Formula & System & Theory & Remark & Result \\
\hline
Si(OH)$_{3}$-C$_{2}$H$_{5}$ cluster (modelling a low-k film, as deposited or after a plasma) undergoing H$_{3}$O⁺-assisted hydrolysis of its Si-C bond in water & 3 extra explicit H2O, [etchant] = 1 M, dissociative mechanism & DLPNO-CCSD(T)/CBS//B3LYP-D4 plus ωB97M-V/SMD solvation & this method missed its lab check; the change with temperature is unreliable; probably too high, as the hydronium must stay beside the bond & log10 of the reaction rate per bond in 1/s from the Eyring equation at 80 °C with 1 M etchant -15.3; log10 of the reaction rate per bond in 1/s from the Eyring equation at 160 °C with 1 M etchant -11.8 \\
thermal ALD cycle MoF$_{6}$ / purge / SiH(CH$_{3}$)$_{3}$ / purge for Mo on Mo(110) & doses: 10 Pa for 2 s then 100 Pa for 10 s, with 5 s purges & a mean-field microkinetic model on RPBE//rev-vdW-DF2 (worse than guessing on published processes) & this model missed its lab check; saturation is unsure, as dense layers rebuild the surface; no growth of Mo, with solid C favoured; that may be false, as this functional puts deposition too far uphill & net growth per cycle (GPC) of Mo at 300 °C 0.00 atoms/nm²; net growth per cycle (GPC) of Mo at 400 °C 0.00 atoms/nm² \\